First-principles data

MgFe2Rh4Al [P4/mmm, #123]
functional: r²SCAN
bulk modulus K: 195 GPa

Pt4Ag5 [Cm, #8]
functional: r²SCAN
bulk modulus K: 159 GPa

LaMg6Ga2 [P4/mmm, #123]
functional: r²SCAN
bulk modulus K: 49 GPa

Zr3NbS8 [R-3m, #166]
functional: r2SCAN+rVV10
bulk modulus K: 36 GPa

BaMg5As4 [P-3m1, #164]
functional: r²SCAN
bulk modulus K: 54 GPa

BaSm2PtO5 [P4/mbm, #127]
functional: r²SCAN
bulk modulus K: 143 GPa

Cu4MnS4 [I-42m, #121]
functional: r²SCAN
bulk modulus K: 82 GPa

ScCoSi2 [Pnma]
functional: r²SCAN
bulk modulus K: 149 GPa

Ca2Ni4As3P [P-4m2, #115]
functional: r²SCAN
bulk modulus K: 112 GPa

YMn2PN [Cmcm]
functional: r²SCAN
bulk modulus K: 112 GPa

Ce4ThO10 [I4/m, #87]
functional: r²SCAN
bulk modulus K: 192 GPa

Cu6MnO8 [Fm-3m]
functional: r2SCAN+U
bulk modulus K: 150 GPa

La6GeBi2Te3 [C2/m, #12]
functional: r2SCAN+rVV10
bulk modulus K: 57 GPa

Sc5RuCu4 [P4/mmm, #123]
functional: r²SCAN
bulk modulus K: 104 GPa

MnPd6Sb2 [C2/m, #12]
functional: r²SCAN
bulk modulus K: 139 GPa

Hf2AuC [Cmcm, #63]
functional: r²SCAN
bulk modulus K: 181 GPa